First-principles data

r2SCAN+rVV10 shifted to the HSE06 gap gives CuCrP₂Se₆ in C2 a RI (long-wavelength limit) of 3.18, an electronic dielectric constant of 10.1, a n(589 nm) of 2.21, a long-wavelength refractive-index anisotropy of 0.821, a Δn at 589 nm of 0.424 and an energy at which direct absorption first reaches 1 per micrometre of 1.59 eV. r2SCAN shifted to the HSE06 gap gives Sc₂O₂Se in P3̄m1 a RI (long-wavelength limit) of 2.51, an electronic dielectric constant of 6.28, a n(589 nm) of 2.67, a long-wavelength refractive-index anisotropy of 0.073, a Δn at 589 nm of 0.061 and an energy at which direct absorption first reaches 1 per micrometre of 3.00 eV.